Relaxed structures from a DFT study of an ordered monolayer of the carboxylic acid C7HF5O2 (R-COOH → RCOO* + ½ H2, R = pentafluorophenyl) on bare NiAl(110)

They can include metastable forms, forms that only their symmetry keeps from distorting, and reference structures, such as a clean host or a free molecule. Many lattices were held, and may come from another functional. Learned potentials proposed many of the starting structures, and made any amorphous part.

A slab (16 Al, 14 C, 10 F, 16 Ni and 4 O atoms), relaxed in rev-vdW-DF2 with the first 16 atoms held:
60
Lattice="-5.7149 4.0411 0 -5.7149 -4.0411 0 0 0 30" pbc="T T F"
Ni -5.715 -2.02 1
Ni -2.857 -2.02 1
Al -10.001 0 1
Al -7.144 0 1
Al -4.286 0 1
Al -1.429 0 1
Ni -5.715 2.021 1
Ni -2.857 2.021 1
Al -7.144 -2.021 3.021
Al -4.286 -2.021 3.021
Ni -8.572 0 3.021
Ni -5.715 0 3.021
Ni -2.857 0 3.021
Ni 0 0 3.021
Al -7.144 2.021 3.021
Al -4.286 2.021 3.021
Ni -2.858 -2.021 5.048
Al -9.996 -0.001 5.001
Al -7.152 -0.002 5.021
Al -4.278 -0.001 5.001
Al -1.434 -0.001 5.019
Ni -2.86 2.02 5.049
Ni -5.711 -2.022 5.098
Ni -5.713 2.019 5.095
Ni -5.69 0.002 6.849
Ni -11.406 -0.004 6.856
Ni -8.606 -0.005 6.906
Ni -2.879 -0.004 6.905
Al -7.165 -2.029 7.297
Al -7.166 2.012 7.306
Al -4.271 -2.027 7.389
Al -4.271 2.009 7.393
O -6.871 -1.936 9.15
O -6.875 2.046 9.173
O -4.616 -1.942 9.26
O -4.614 2.048 9.277
C -5.773 -1.874 9.805
C -5.77 2.119 9.815
F -1.943 -0.154 10.955
F -8.11 -0.827 11.127
C -5.869 -1.687 11.27
C -5.876 2.344 11.281
F -3.649 -2.5 11.675
F -4.101 0.851 11.775
C -6.86 3.202 11.791
C -7.043 -1.175 11.863
C -4.808 -2 12.142
C -5.039 1.712 12.207
C -7.145 -0.987 13.238
C -1.284 -0.626 13.158
C -4.906 -1.824 13.519
F -2.212 0.223 13.636
C -5.181 1.897 13.581
F -8.284 -0.503 13.773
C -6.08 -1.316 14.073
C -6.163 2.76 14.057
F -3.87 -2.133 14.324
F -4.405 1.242 14.464
F -6.186 -1.144 15.397
F -6.301 2.966 15.375

A slab (16 Al, 14 C, 10 F, 16 Ni and 4 O atoms), relaxed in rev-vdW-DF2 with the first 16 atoms held:
60
Lattice="5.7149 0 0 0 8.0821 0 0 0 30" pbc="T T F"
Al 1.429 0 1
Al 4.286 0 1
Ni 0 2.021 1
Ni 2.857 2.021 1
Al 1.429 4.041 1
Al 4.286 4.041 1
Ni 0 6.062 1
Ni 2.857 6.062 1
Ni 0 0 3.021
Ni 2.857 0 3.021
Al 1.429 2.021 3.021
Al 4.286 2.021 3.021
Ni 0 4.041 3.021
Ni 2.857 4.041 3.021
Al 1.429 6.062 3.021
Al 4.286 6.062 3.021
Al 1.423 4.04 5.023
Al 4.294 4.039 5.009
Al 1.423 8.08 5.024
Al 4.294 8.081 5.008
Ni 2.861 2.019 5.101
Ni 5.714 2.02 5.059
Ni 2.862 6.06 5.103
Ni 5.713 6.062 5.058
Ni 2.877 4.039 6.855
Ni 5.696 4.035 6.909
Ni 2.88 8.081 6.855
Ni 5.693 8.077 6.909
Al 1.41 2.007 7.317
Al 1.41 6.049 7.317
Al 4.303 2.011 7.396
Al 4.303 6.05 7.395
O 1.708 2.07 9.176
O 1.707 6.113 9.175
O 3.966 2.122 9.271
O 3.965 6.163 9.271
C 2.81 2.194 9.815
C 2.809 6.237 9.815
F 0.631 3.619 10.985
F 0.629 7.66 10.987
C 2.711 2.477 11.268
C 2.71 6.519 11.268
F 4.782 1.411 11.758
C 1.598 3.158 11.792
F 4.78 5.452 11.755
C 1.597 7.199 11.793
C 3.705 2.091 12.182
C 3.704 6.132 12.181
C 1.483 3.424 13.154
C 1.485 7.467 13.155
C 3.593 2.337 13.549
C 3.595 6.379 13.548
F 0.429 0.061 13.641
F 0.428 4.101 13.639
C 2.479 3.014 14.036
C 2.481 7.055 14.036
F 4.536 1.922 14.415
F 4.539 5.964 14.412
F 2.366 3.279 15.345
F 2.369 7.32 15.345

A slab (16 Al, 14 C, 10 F, 16 Ni and 4 O atoms), relaxed in rev-vdW-DF2 with the first 16 atoms held:
60
Lattice="2.8575 8.0821 0 -5.7149 0 0 0 0 30" pbc="T T F"
Al -4.286 0 1
Al -1.429 0 1
Ni -2.857 2.021 1
Ni 0 2.021 1
Al -1.429 4.041 1
Al 1.429 4.041 1
Ni -2.858 6.062 1
Ni 0 6.062 1
Ni -2.857 0 3.021
Ni 0 0 3.021
Al -4.286 2.021 3.021
Al -1.429 2.021 3.021
Ni -2.857 4.041 3.021
Ni 0 4.041 3.021
Al -1.429 6.062 3.021
Al 1.429 6.062 3.021
Al -1.425 0 5.019
Ni 0.005 2.015 5.043
Al -1.427 4.04 5.037
Al 1.428 4.042 4.999
Ni -2.858 6.067 5.045
Al -1.433 8.08 5.002
Ni -2.864 2.031 5.114
Ni 0.002 6.052 5.123
Ni -5.692 0 6.897
Ni -2.877 0.003 6.852
Ni 0.051 4.005 6.892
Ni -2.905 4.066 6.887
Al -1.397 2.018 7.276
Al -1.456 6.036 7.315
Al -4.278 2.001 7.443
Al 1.429 6.08 7.378
O -1.621 2.025 9.132
O -1.211 6.091 9.182
O 1.048 6.176 9.241
O -3.872 2.007 9.322
C -2.696 2.047 9.826
C -0.1 6.189 9.809
F -0.381 3.223 11.068
C -2.516 2.137 11.293
C -0.152 6.332 11.281
F -2.304 5.276 11.45
F 1.925 7.515 11.356
F -4.578 1.027 11.778
C -1.341 2.685 11.845
C -1.246 5.872 12.038
C 0.902 6.923 11.998
C -3.469 1.661 12.207
C -1.146 2.768 13.217
C -1.259 5.936 13.426
C 0.893 7.008 13.387
C -3.281 1.733 13.586
F -0.023 3.341 13.708
F 1.894 7.641 14.035
C -2.117 2.299 14.097
F -2.286 5.403 14.123
C -0.182 6.497 14.11
F -4.189 1.196 14.426
F -1.922 2.373 15.42
F -0.19 6.562 15.448

A slab (20 Al, 14 C, 10 F, 20 Ni and 4 O atoms), relaxed in rev-vdW-DF2 with the first 20 atoms held:
68
Lattice="-8.5724 8.0821 0 -2.8575 -4.0411 0 0 0 30" pbc="T T F"
Ni -2.857 -2.02 1
Al -4.286 0 1
Al -1.429 0 1
Ni -8.572 2.021 1
Ni -5.715 2.021 1
Ni -2.858 2.021 1
Al -10.001 4.041 1
Al -7.144 4.041 1
Al -4.286 4.041 1
Ni -8.572 6.062 1
Al -4.286 -2.021 3.021
Al -1.429 -2.021 3.021
Ni -5.715 0 3.021
Ni -2.857 0 3.021
Ni 0 0 3.021
Al -7.144 2.021 3.021
Al -4.286 2.021 3.021
Ni -8.572 4.041 3.021
Ni -5.715 4.041 3.021
Al -7.144 6.062 3.021
Al -7.141 0.001 5.036
Al -4.287 0.002 5.018
Al -1.431 -0.002 5.037
Ni -8.561 2.027 5.031
Ni -2.855 2.022 5.042
Al -9.998 4.037 5.025
Al -7.148 4.045 5.025
Ni -8.585 6.055 5.03
Ni -2.863 -2.024 5.152
Ni -5.709 2.025 5.153
Ni -5.696 -0.027 6.912
Ni -2.881 0.031 6.91
Ni -8.574 4.04 6.931
Ni -5.727 4.069 6.901
Ni -8.559 8.053 6.902
Al -7.145 6.06 7.192
Al -4.297 -2.026 7.385
Al -7.173 2.006 7.361
Al -4.282 2.025 7.401
Al -9.975 6.072 7.356
O -3.957 -2.138 9.244
O -1.699 -2.115 9.215
O -6.883 2.152 9.219
O -4.626 2.185 9.261
C -2.82 -2.213 9.828
C -5.767 2.3 9.831
C -2.791 -2.442 11.288
F -6.354 -0.693 11.318
C -5.807 2.664 11.264
F -2.229 0.873 11.369
F -8.152 2.142 11.48
F -9.036 6.239 11.487
C -4.667 3.134 11.95
C -3.935 -2.862 11.998
C -1.618 -2.258 12.049
C -6.999 2.588 12.017
C -4.701 3.458 13.303
C -1.066 1.004 13.379
C -7.047 2.931 13.365
C -10.164 5.634 13.427
F -6.44 -0.142 13.921
F -2.187 0.604 14.019
C -5.893 3.361 14.018
C -2.75 -2.832 14.101
F -8.203 2.813 14.051
F -9.026 5.855 14.118
F -5.931 3.681 15.319
F -2.734 -3.004 15.43

A slab (20 Al, 14 C, 10 F, 20 Ni and 4 O atoms), relaxed in rev-vdW-DF2 with the first 20 atoms held:
68
Lattice="2.8575 8.0821 0 -5.7149 4.0411 0 0 0 30" pbc="T T F"
Ni -2.857 2.021 1
Ni 0 2.021 1
Al -4.286 4.041 1
Al -1.429 4.041 1
Al 1.429 4.041 1
Ni -2.857 6.062 1
Ni 0 6.062 1
Al -1.429 8.082 1
Al 1.429 8.082 1
Ni -2.858 10.103 1
Ni 0 0 3.021
Al -1.429 2.021 3.021
Ni -2.857 4.041 3.021
Ni 0 4.041 3.021
Al -4.286 6.062 3.021
Al -1.429 6.062 3.021
Al 1.429 6.062 3.021
Ni -2.857 8.082 3.021
Ni 0 8.082 3.021
Al -1.429 10.103 3.021
Al -4.282 4.039 5.025
Al -1.435 4.041 5.017
Ni -2.863 6.054 5.021
Ni 0.007 6.067 5.022
Al -4.283 8.081 5.023
Al -1.423 8.078 5.02
Al 1.42 8.08 5.025
Ni -0.009 2.025 5.125
Ni -2.85 10.095 5.125
Ni -0.002 10.101 5.075
Ni -2.855 4.022 6.923
Ni -0.001 4.064 6.883
Ni -2.85 8.056 6.895
Ni -0.006 8.089 6.929
Ni 2.851 8.077 6.882
Al -1.429 6.056 7.191
Al -1.438 2.009 7.393
Al -4.249 6.037 7.352
Al 1.391 6.065 7.375
Al -1.423 10.097 7.403
O -4.534 6.158 9.225
O -1.081 2.244 9.255
O 1.677 6.037 9.263
O -1.771 10.047 9.283
C 0.063 2.326 9.811
C -2.908 10.064 9.86
F -1.295 4.626 10.802
C 0.13 2.76 11.232
F 1.435 8.015 11.345
C -2.927 10.093 11.35
F -1.569 8.143 11.506
C -0.55 3.907 11.662
F -4.14 4.993 11.803
C 2.09 7.055 12.032
C -2.216 9.159 12.112
C -4.785 6.126 12.16
C -0.423 4.373 12.97
F -1.04 5.507 13.356
C 2.122 7.152 13.42
C -4.676 6.555 13.479
C -2.196 9.222 13.504
C 0.368 3.671 13.879
F 1.502 8.172 14.048
F -1.541 8.292 14.223
C -2.877 10.251 14.158
F -3.944 5.859 14.37
F 0.493 4.116 15.141
F -2.84 10.334 15.496

A slab (20 Al, 14 C, 10 F, 20 Ni and 4 O atoms), relaxed in rev-vdW-DF2 with the first 20 atoms held:
68
Lattice="2.8575 8.0821 0 -5.7149 4.0411 0 0 0 30" pbc="T T F"
Ni -2.857 2.021 1
Ni 0 2.021 1
Al -4.286 4.041 1
Al -1.429 4.041 1
Al 1.429 4.041 1
Ni -2.857 6.062 1
Ni 0 6.062 1
Al -1.429 8.082 1
Al 1.429 8.082 1
Ni -2.858 10.103 1
Ni 0 0 3.021
Al -1.429 2.021 3.021
Ni -2.857 4.041 3.021
Ni 0 4.041 3.021
Al -4.286 6.062 3.021
Al -1.429 6.062 3.021
Al 1.429 6.062 3.021
Ni -2.857 8.082 3.021
Ni 0 8.082 3.021
Al -1.429 10.103 3.021
Al -4.253 4.023 4.967
Al -1.421 4.038 5.034
Al 1.416 4.044 5.017
Al -1.447 8.084 5.049
Ni -2.868 10.113 5.004
Ni 0.007 2.012 5.09
Ni -2.886 6.061 5.137
Ni -0.015 6.067 5.127
Al 1.421 8.073 5.053
Ni 0.034 10.072 5.08
Ni -5.576 4.063 6.838
Ni -2.87 3.996 6.901
Ni -2.934 8.103 6.935
Ni 0.017 4.049 6.957
Ni -0.054 8.066 6.952
Al -1.467 10.091 7.169
Al -1.478 6.021 7.299
Al 1.465 6.075 7.267
Al -1.434 2.056 7.361
Al -4.301 6.073 7.441
O 0.812 7.379 8.757
O -1.471 1.43 9.175
O -1.692 6.078 9.19
O -3.946 5.878 9.333
C 1.265 8.297 9.553
C -2.776 5.891 9.836
F 1.231 5.571 10.587
C 1.638 7.927 10.926
F -3.65 3.474 11.063
C -2.612 5.609 11.293
C 1.589 6.592 11.391
F -0.737 2.124 11.558
F -1.511 7.691 11.649
C -3.024 4.39 11.837
C -0.821 0.818 11.872
C -1.924 6.494 12.126
C 1.9 6.254 12.703
F -3.89 9.01 13.109
C -0.505 0.486 13.186
C -2.748 4.053 13.16
C -1.657 6.187 13.457
F -3.12 2.849 13.646
C 2.281 7.241 13.61
C -2.065 4.955 13.975
F -0.124 1.446 14.053
F -1.006 7.066 14.246
F -3.138 10.96 14.875
F -1.798 4.642 15.252

A slab (12 Al, 7 C, 5 F, 12 Ni and 2 O atoms), relaxed in rev-vdW-DF2 with the first 12 atoms held:
38
Lattice="-5.7149 4.0411 0 -2.8575 -4.0411 0 0 0 30" pbc="T T F"
Ni -2.857 -2.02 1
Al -7.144 0 1
Al -4.286 0 1
Al -1.429 0 1
Ni -5.715 2.021 1
Ni -2.857 2.021 1
Al -4.286 -2.021 3.021
Al -1.429 -2.021 3.021
Ni -5.715 0 3.021
Ni -2.857 0 3.021
Ni 0 0 3.021
Al -4.286 2.021 3.021
Ni -5.706 -2.012 5.036
Al -7.14 -0.003 5.029
Al -4.29 0.003 5.027
Al -1.429 0.001 5.032
Ni -5.725 2.013 5.04
Ni -2.857 -2.02 5.156
Ni -5.712 0.001 6.937
Ni -2.865 0.023 6.905
Ni -5.712 4.021 6.906
Al -4.285 2.024 7.195
Al -4.311 -2.019 7.395
Al -7.12 2.025 7.386
O -1.723 -2.044 9.247
O -3.982 -2.04 9.257
C -2.85 -2.074 9.854
C -2.839 -2.177 11.33
F -2.297 1.205 11.449
F -6.24 2.511 11.505
C -3.989 -2.545 12.059
C -1.671 -1.942 12.084
C -3.973 -2.679 13.445
C -1.644 -2.075 13.468
F -2.232 0.985 14.102
C -2.797 -2.449 14.156
F -6.226 2.225 14.153
F -2.778 -2.578 15.489

A slab (12 Al, 7 C, 5 F, 12 Ni and 2 O atoms), relaxed in rev-vdW-DF2 with the first 12 atoms held:
38
Lattice="-5.7149 4.0411 0 -2.8575 -4.0411 0 0 0 30" pbc="T T F"
Ni -2.857 -2.02 1
Al -7.144 0 1
Al -4.286 0 1
Al -1.429 0 1
Ni -5.715 2.021 1
Ni -2.857 2.021 1
Al -4.286 -2.021 3.021
Al -1.429 -2.021 3.021
Ni -5.715 0 3.021
Ni -2.857 0 3.021
Ni 0 0 3.021
Al -4.286 2.021 3.021
Ni -2.846 -2.014 5.032
Al -7.138 -0.002 5.027
Al -4.291 -0.007 5.034
Al -1.43 0.001 5.031
Ni -2.869 2.007 5.04
Ni -5.716 2.021 5.159
Ni -8.558 0.017 6.902
Ni -5.727 -0.027 6.926
Ni -2.861 -0.014 6.935
Al -4.284 -2.031 7.194
Al -1.454 -2.034 7.426
Al -4.262 1.985 7.398
O -4.58 2.146 9.26
O -6.839 2.277 9.304
C -5.685 2.474 9.818
F -1.529 0.769 10.336
C -5.569 3.264 11.072
C -3.43 -3.619 11.218
F -3.883 1.829 11.96
C -4.565 2.991 12.016
C -3.117 -2.701 12.219
F -3.761 -1.521 12.29
C -7.12 -0.159 13.04
C -7.815 1.049 13.126
F -6.167 -0.446 13.946
F -1.784 -2.105 14.086

A slab (12 Al, 7 C, 5 F, 12 Ni and 2 O atoms), relaxed in rev-vdW-DF2 with the first 12 atoms held:
38
Lattice="-5.7149 4.0411 0 -2.8575 -4.0411 0 0 0 30" pbc="T T F"
Ni -2.857 -2.02 1
Al -7.144 0 1
Al -4.286 0 1
Al -1.429 0 1
Ni -5.715 2.021 1
Ni -2.857 2.021 1
Al -4.286 -2.021 3.021
Al -1.429 -2.021 3.021
Ni -5.715 0 3.021
Ni -2.857 0 3.021
Ni 0 0 3.021
Al -4.286 2.021 3.021
Ni -5.703 -2.007 5.038
Al -7.142 -0.001 5.03
Al -4.283 0.008 5.032
Al -1.434 0.003 5.028
Ni -5.727 2.014 5.036
Ni -2.856 -2.02 5.156
Ni -5.712 0.014 6.933
Ni -2.848 0.029 6.922
Ni -0.012 -0.015 6.901
Al -4.287 2.032 7.194
Al -4.311 -1.985 7.392
Al -7.118 2.037 7.418
O -1.731 -2.247 9.297
O -3.992 -2.139 9.254
C -2.882 -2.434 9.819
F -7.061 -0.726 10.394
C -2.985 -3.174 11.105
C -7.989 -0.33 11.286
F -4.638 -1.684 11.963
C -3.961 -2.847 12.059
C -5.42 2.846 12.341
F -4.782 1.665 12.453
C -1.381 0.359 13.136
C -0.692 -0.85 13.262
F -2.304 0.699 14.055
F -6.699 2.358 14.276

A slab (12 Al and 12 Ni atoms), relaxed in rev-vdW-DF2 with the first 12 atoms held:
24
Lattice="-5.7149 4.0411 0 -2.8575 -4.0411 0 0 0 30" pbc="T T F"
Ni -2.857 -2.02 1
Al -7.144 0 1
Al -4.286 0 1
Al -1.429 0 1
Ni -5.715 2.021 1
Ni -2.857 2.021 1
Al -4.286 -2.021 3.021
Al -1.429 -2.021 3.021
Ni -5.715 0 3.021
Ni -2.857 0 3.021
Ni 0 0 3.021
Al -4.286 2.021 3.021
Ni -2.856 -2.021 5.04
Ni -5.716 2.021 5.037
Ni -2.858 2.02 5.034
Al -7.144 0 5.063
Al -4.287 -0.001 5.062
Al -1.428 0 5.063
Ni -2.858 -4.04 6.998
Ni -5.714 0.001 6.996
Ni -2.859 -0.001 6.997
Al -4.289 -2.021 7.194
Al -1.428 -2.02 7.195
Al -4.285 2.022 7.19
